Simulation summary

With r²SCAN+rVV10, we obtain for a gain peak (mostly the symmetric C-H stretch of CH3 bonded to N) in the infrared difference spectrum (after less before, reacting groups only, field normal to the surface, 20 cm-1 line width) of the step O-Mo(NMe2)3* → O-MoH(NMe2)2* + MeN=CH2 (earlier: Mo(NMe2)4 binds at O-H and loses NMe2 as HNMe2) on Q³ α-cristobalite SiO2(101) surface (4.9 SiOH nm⁻²) (cell area 1.6 nm²) (remark: not checked against measurements; the product may have lower forms) an IR intensity gain per cell, expressed as a single line of equal peak height of 60 km/mol.
Calculations on a gain peak (mostly the O-H stretch of weakly hydrogen-bonded OH bonded to Si) in the infrared difference spectrum (after less before, reacting groups only, field normal to the surface, 20 cm-1 line width) of the step O-H* + MoO2Cl2 → O-MoO2Cl* + HCl on OH–Si(111) with one OH on every atop site (cell area 1.2 nm²) with r²SCAN+rVV10 (remark: not checked against measurements; an idealized termination; the product may have lower forms) yield an IR intensity gain per cell, expressed as a single line of equal peak height of 28 km/mol.